Simulation summary

With PET-OMat-S (machine-learned potential), we obtain for KLi2Sb (space group R3m) a wavenumber of the lowest-lying optical phonon at the Brillouin zone centre (negative if imaginary) of 54.50 cm^-1. Calculations on B19 RhMo (space group Pmma) (+1.5% shear strain between [100] and [001]) with HSE06 yield a wavenumber of the lowest-lying optical phonon at the Brillouin zone centre (negative if imaginary) of 125.2 cm^-1. With PBEsol, we obtain for hexagonal CsBr (space group P6<sub>3</sub>/mmc) (on the lattice of CsI) a wavenumber of the lowest-lying optical phonon at the Brillouin zone centre (negative if imaginary) of 19.15 cm^-1. With MACE-MPA-0 (machine-learned potential), we obtain for Zr4Ta4HgAu3 (space group I4mm) a wavenumber of the lowest-lying optical phonon at the Brillouin zone centre (negative if imaginary) of 45.48 cm^-1. Calculations on cubic Cu<sub>2</sub>P (space group Fm-3m) with LDA yield a wavenumber of the lowest-lying optical phonon at the Brillouin zone centre (negative if imaginary) of 162.2 cm^-1. With r2SCAN, we obtain for LiNbO3-type SnZnO<sub>3</sub> (+3% biaxial strain in the (11-20) plane, other dimensions held) a wavenumber of the lowest-lying optical phonon at the Brillouin zone centre (negative if imaginary) of 82.43 cm^-1, an average high-frequency dielectric constant of 4.574 and a directionally averaged long-wavelength refractive index of 2.139. Calculations on CdCoOS (space group P4/nmm) with MACE-MPA-0 (machine-learned potential) (remark: doubtful: it relaxed to a cell whose proportions differ from the given one's by over 8%) yield a wavenumber of the lowest-lying optical phonon at the Brillouin zone centre (negative if imaginary) of -70.07 cm^-1. Calculations on Pt5Cu (space group P-62m) with PBEsol yield a wavenumber of the lowest-lying optical phonon at the Brillouin zone centre (negative if imaginary) of 55.54 cm^-1, an e-ph resistivity at 300 K (I ∥ ab) of 26.73 uOhm cm, a c-axis ρ<sub>e</sub>-ph at 300 K of 44.38 uOhm cm, an electron-phonon interaction constant lambda of 0.673 and a mean free path of electrons at 300 K of 2.880 nm. With PBEsol, we obtain for Cs2MgPbTe4 (space group I-42m) a wavenumber of the lowest-lying optical phonon at the Brillouin zone centre (negative if imaginary) of 33.28 cm^-1. Calculations on monoclinic Pd<sub>4</sub>Y<sub>3</sub>LaO<sub>10</sub> (space group Pm) (-2.4% biaxial strain in the (001) plane) with r2SCAN yield a wavenumber of the lowest-lying optical phonon at the Brillouin zone centre (negative if imaginary) of 92.60 cm^-1, an average high-frequency dielectric constant of 6.476 and a directionally averaged long-wavelength refractive index of 2.545. Calculations on hexagonal InMn (space group P6/mmm) (-2% uniaxial strain along [11-20]) with r2SCAN yield a wavenumber of the lowest-lying optical phonon at the Brillouin zone centre (negative if imaginary) of 51.04 cm^-1. Calculations on AlB4P3As2 (space group R3m) with GFN1-xTB (tight binding) yield a wavenumber of the lowest-lying optical phonon at the Brillouin zone centre (negative if imaginary) of 50.75 cm^-1. Calculations on tetragonal AlIn<sub>6</sub>Sb<sub>7</sub> (space group I-4m2) with r2SCAN yield a wavenumber of the lowest-lying optical phonon at the Brillouin zone centre (negative if imaginary) of 29.61 cm^-1, a direction-averaged lattice contribution to the thermal conductivity at 300 K of 10.67 W/(m K), a lattice thermal conductivity perpendicular to the c axis at 300 K of 12.18 W/(m K) and an isotropic average of the lattice thermal conductivity tensor at 300 K in the absence of isotopic disorder of 10.73 W/(m K). With LDA, we obtain for D022 Al<sub>3</sub>Nb (-1.5% uniaxial strain along [100]) a wavenumber of the lowest-lying optical phonon at the Brillouin zone centre (negative if imaginary) of 175.2 cm^-1. With HSE06, we obtain for PtGe2 (space group Pnnm) (+3.6% uniaxial strain along [001]) a wavenumber of the lowest-lying optical phonon at the Brillouin zone centre (negative if imaginary) of 75.38 cm^-1. Calculations on monoclinic AlIn<sub>4</sub>Sb<sub>3</sub>P<sub>2</sub> (space group Cm) (-0.5% biaxial strain in the (001) plane) with PET-OMAD-S (machine-learned potential) yield a wavenumber of the lowest-lying optical phonon at the Brillouin zone centre (negative if imaginary) of 37.05 cm^-1. Calculations on orthorhombic NbAlO<sub>4</sub> (space group Pnc2) with r2SCAN+D3(BJ)-ATM yield a wavenumber of the lowest-lying optical phonon at the Brillouin zone centre (negative if imaginary) of 147.7 cm^-1, an average high-frequency dielectric constant of 4.681 and a directionally averaged long-wavelength refractive index of 2.164. Calculations on tetragonal ZnNi<sub>6</sub>Mo (space group P4/mmm) with PBEsol yield a wavenumber of the lowest-lying optical phonon at the Brillouin zone centre (negative if imaginary) of 147.2 cm^-1. With HSE03, we obtain for KAlF2Cl2 (space group P4/mmm) a wavenumber of the lowest-lying optical phonon at the Brillouin zone centre (negative if imaginary) of 106.1 cm^-1. With optPBE-vdW, we obtain for monoclinic Al<sub>2</sub>GaBN<sub>4</sub> (space group Pm) a wavenumber of the lowest-lying optical phonon at the Brillouin zone centre (negative if imaginary) of 161.4 cm^-1. With HSE06, we obtain for tetragonal Al<sub>5</sub>Co<sub>4</sub>Nb (space group P4/mmm) a wavenumber of the lowest-lying optical phonon at the Brillouin zone centre (negative if imaginary) of 102.5 cm^-1. With HSE06, we obtain for Sr2NbO4 (space group I4/mmm) (on the lattice of Ba2NbO4) a wavenumber of the lowest-lying optical phonon at the Brillouin zone centre (negative if imaginary) of 47.33 cm^-1. Calculations on rhombohedral RuLiF<sub>6</sub> (space group R-3) with PET-OMat-S (machine-learned potential) yield a wavenumber of the lowest-lying optical phonon at the Brillouin zone centre (negative if imaginary) of 65.67 cm^-1. Calculations on Pd3Al (space group I4/mmm) with PET-OMAD-S (machine-learned potential) yield a wavenumber of the lowest-lying optical phonon at the Brillouin zone centre (negative if imaginary) of 130.6 cm^-1.